DFT results

compound & symmetry & system & theory & result \\
\hline
NiAs-type barium oxide & P63/mmc, no. 194 & ε_biax = +2% in the (10-10) plane & PBEsol & energy difference ΔE with respect to the unstrained lattice 6.131 meV/atom; average in-plane normal stress (+ tensile, − compressive) 2.560 GPa \\
Ga4PAs2Sb & I-4 & -3% uniaxial strain along [110], other dimensions held & GFN1-xTB (tight binding) & energy difference ΔE with respect to the unstrained lattice 7.765 meV/atom; uniaxial normal stress (compression negative) -3.479 GPa \\
rubidium sodium hydride RbNa2H3 & Immm, no. 71 & uniaxial [001] strain of -0.75% & mBEEF & energy difference ΔE with respect to the unstrained lattice 0.015 meV/atom; uniaxial normal stress (compression negative) -0.249 GPa \\
Ag2Ga2S3Te & C2, no. 5 & ε_biax = +3% in the (001) plane & PBEsol & energy difference ΔE with respect to the unstrained lattice 9.333 meV/atom; average in-plane normal stress (+ tensile, − compressive) 2.180 GPa \\